crystal & space group & system & theory & remark & net magnetization [μB per atom] & experiment \\
\hline
CdMnNbO$_{6}$Zn & P1 & - & TM & - & 0.40 & - \\
Ni$_{2}$P$_{2}$Tm & I4/mmm & - & PBEsol & - & 0.27 & - \\
CoPt5 & P4/mmm & - & r2SCAN & - & 0.60 & - \\
Co3Si & I4/mcm & - & HSE06 & - & 1.20 & - \\
Pt3AgCu8 & - & (001) film, about 13 Å thick ({111} on the underlying cubic axes), with Co for the outermost Cu & r2SCAN & - & 0.37 & - \\
NpN & Fm-3m & - & LDA & - & 1.30 & saturation moment per atom 0.7 μB (NaCl type, extrapolated to 0 K) \\
MnV2S6 & C2/m & sheet, 1 layer & HSE06+D3(BJ) & doubtful & 0.08 & - \\
UGeTe & I4/mmm & - & r2SCAN & - & 0.71 & - \\
Co$_{2}$NiRu(11-20) & R3m & 6.3 Å thin film & PBEsol & - & 0.98 & - \\
EuPPd & P6$_{3}$/mmc & - & HSE12 & - & 2.32 & - \\
beta-Co & - & - & PBEsol & - & 1.58 & saturation moment per atom 1.7 μB (fcc, bulk phase value) \\
Fe$_{6}$Ge$_{4}$Mg & - & film, in (0001) orientation,, thickness t ≈ 13 Å (ordered-cell indices), Pb substitution at the outermost Ge sites & HSE06 & - & 1.41 & - \\
Fe$_{2}$Ni$_{6}$Pd(001) & C2/m & 7.1 Å thin film & HSE06 & - & 1.34 & - \\
full-Heusler DyPbPd$_{2}$ & - & - & PBEsol+U & doubtful: the run may have ended in a false, metastable or unconverged electronic or spin state & 1.12 & - \\
CrZrCN & R3m & (11-20) surface, 6.3 Å film & PBEsol & not the ground state & 0.22 & - \\
CoMn$_{5}$(100) & Cmmm & 3.5 Å thin film & HSE03 & - & 3.74 & - \\